Calculated properties

| Crystal | Space group | Case | Functional | Remark | Specific surface energy [J/m2] |
|---|---|---|---|---|---|
| (11-20)-oriented BrCl2Cs3 surface | #164 | 12.4 Å film | PET-OMat-S+D3(BJ) (machine-learned potential) | - | 0.25 |
| (001)-oriented CaLaSe2 surface | #141 | 17.8 Å film | r2SCAN+SOC | doubtful: it includes the strain energy of another functional's geometry | 0.50 |
| iridium(III) fluoride (IrF3) | #167 | (10-10) face, 4.3 Å film | DFT-PBEsol | - | 0.79 |
| Sr6RhGa2 | P-62m | (10-10) surface, 7.6 Å film | DFT-PBEsol | - | 0.54 |
| (010)-oriented AlAuCaSr surface | #38 | 6.5 Å film | MACE-MPA-0 (machine-learned potential) | - | 0.57 |
| BaMg5Ga2 | Immm | (010) surface, 12.2 Å film | DFT-HSE06 | doubtful: it includes the strain energy of another functional's geometry | 0.70 |
| LaAuS2 | Pmma | (001) surface, 17.3 Å film | MS1 | doubtful: it includes the strain energy of another functional's geometry | 0.26 |
| BeZnGe2As4 | I-42m | (100) surface, 13.8 Å film | WC | doubtful: it includes the strain energy of another functional's geometry | 1.02 |
| HfTiN2 | R-3m | (11-20) surface, 9.3 Å film | r2SCAN+SOC | doubtful: it includes the strain energy of another functional's geometry | 2.87 |
| (110)-oriented AuLa3S6 surface | #2 | 7.1 Å film | DFT-HSE06 | - | 0.54 |
| MgYNi2Ga2 | P-3m1 | (10-10) surface, 14.4 Å film | DFT-r2SCAN | - | 1.85 |
| Sr2Pt4Si3 | I-4m2 | (100) surface, 4.1 Å film | DFT-r2SCAN | - | 1.11 |
| (11-20)-oriented C2InSiZr4 surface | #187 | 6.6 Å film | r2SCAN+D3(BJ) | - | 2.20 |
| (100)-oriented BaIn3Mg surface | #119 | 9.5 Å film | DFT-PBEsol | - | 0.74 |
| (110)-oriented As2Rh2Sr surface | #14 | 7.8 Å film | DFT-PBEsol | - | 0.84 |
| (110)-oriented CaLaZn surface | #107 | 5.1 Å film | DFT-PBEsol | - | 0.76 |
| (11-20)-oriented As2Ca2Ra surface | #164 | 4.9 Å film | PET-MAD-S 1.6+D3(BJ) (machine-learned potential) | - | 0.76 |
| (110)-oriented AuRu4Sc5 surface | #123 | 6.8 Å film | DFT-HSE06 | doubtful: it includes the strain energy of another functional's geometry | 2.04 |
| (100)-oriented BaMgS2 surface | #59 | 12.5 Å film | DFT-HSE06 | - | 0.60 |
| (311)-oriented L12 Au3Cu surface | - | 6.0 Å film | EAM (force field) | - | 1.55 |
| (110)-oriented AlY2Zn surface | #225 | 10.0 Å film | r2SCAN+D3(BJ)-ATM+SOC | - | 1.33 |
| (010)-oriented InSn5 surface | #65 | 21.6 Å film | PET-OMat-S (machine-learned potential) | - | 0.28 |
| (11-20)-oriented AgAu2RhSc4 surface | #166 | 11.8 Å film | DFT-r2SCAN | - | 1.22 |
| Ru6Pt | R-3m | (11-20) surface, 6.7 Å film | DFT-r2SCAN | - | 2.84 |